{"compound": "GdNi4Si", "space_group": "Cmmm, #65", "method": "PBEsol", "V/N [Å³/atom]": 13.2}
{"compound": "HgSc2SnS6", "space_group": "I41/amd, #141", "method": "r2SCAN+rVV10", "V/N [Å³/atom]": 23.1}
{"compound": "Li3Sc2Ir3", "space_group": "P4/mmm, #123", "method": "r2SCAN", "rigidity modulus [GPa]": 45, "Young's modulus of elasticity [GPa]": 112}
{"compound": "HfTiSiN4", "space_group": "P4122, #91", "method": "HSE06", "theoretical bandgap energy [eV]": 0.25}
{"compound": "Sr3Cd2As2Se2", "space_group": "R-3m", "method": "r2SCAN+rVV10", "ρ_calc [g cm⁻³]": 5.31, "energy relative to competing phases [meV/atom]": 1, "crystal binding energy relative to isolated atoms [eV atom⁻¹]": 3.72}
{"compound": "Mg2CuSi", "space_group": "P63/mmc, #194", "method": "optB88-vdW", "E_f [eV atom⁻¹]": -0.03}
{"compound": "tetragonal Mn2Sb", "space_group": "P4/nmm, #129", "method": "r2SCAN", "remark": "the magnetic order is undecided", "largest local moment [Bohr magnetons]": 4.24, "μ_0M_s [T]": 0.18, "magnitude of the spin polarization at the Fermi level [%]": 52, "magnetic energy difference ΔE = E_other − EFM (lowest-energy other order) [meV per magnetic atom]": -70, "observed": "ordered moment 3.87 μB (Cu2Sb type, for Mn, M(II) site), saturation magnetisation 0.29 T (tetragonal Fe2As type, 298 K)"}
{"compound": "Zn2AsCl", "space_group": "I-42d", "system": "Li on Zn's site", "method": "derived from HSE06, and from the study of a defect (r2SCAN+rVV10, against HSE06's band edges, with one trapped carrier's self-interaction removed)", "ΔE between dopant acceptor level EA and nearest band edge [eV]": 1.10}